Simulation summary

[HSE] Y2CoS2Te2O14 (#2), lutetium at the yttrium position, 1/4 substitution (remark: doubtful: it includes the strain energy of another functional's geometry): substitution energy = 0.37 eV
[r²SCAN] CeAg2In Heusler compound, lead at the indium position, 1/8 substitution (remark: doubtful: it includes the strain energy of another functional's geometry): substitution energy = 0.97 eV
[BLYP] epsilon-FeSi (#198), tin at the iron position, 1/16 substitution (remark: doubtful: it includes the strain energy of another functional's geometry): substitution energy = 3.90 eV
[SCAN+rVV10] Sn4SSe7, antimony at the selenium position (site 7 of 7) in a sheet, 1/21 substitution (remark: doubtful: it includes the strain energy of another functional's geometry): substitution energy = 1.85 eV
[HSE] TaCuZn2 (P4mm), Li substituting for Zn (next to 4 Ta and 8 Zn), 1 in 16: substitution energy = 0.50 eV
[HSE] indium gallium phosphide (In7GaP8) (#8), sulfur at the phosphorus position (site 5 of 8), 1/16 substitution: substitution energy = 0.41 eV
[r²SCAN] intermetallic Fe3Co5 (#166), ruthenium at the cobalt position (next to 8 Co), 1/20 substitution: substitution energy = 0.35 eV
[MACE-MPA-0 (machine-learned potential)] thallium copper bismuth chloride (TlCu2BiCl6) (#148), antimony at the bismuth position, 1/4 substitution (remark: doubtful: it relaxed to a cell whose proportions differ from the given one's by over 8%): substitution energy = 0.61 eV